Computed values

reaction SiCH3* + H* → CH4* + Si* on Si-terminated Mo3Si(110) by rev-vdW-DF2 → C-Si distance in the transition state (breaking bond) 2.23 Å, C-H distance in the transition state (forming bond) 1.48 Å, magnitude of the transition state's imaginary frequency (rigid slab) 1272 cm-1, net Bader charge on the adsorbate in the transition state -0.10 e, zero-point correction to the forward barrier -0.09 eV
Si(100)-(2×1), with one H on each dimer atom, SiH3Cl adsorbed, 1.18 nm² cell by rev-vdW-DF2//r²SCAN+rVV10 (remark: not checked against measurements) → molecular adsorption energy (negative if bound) -0.26 eV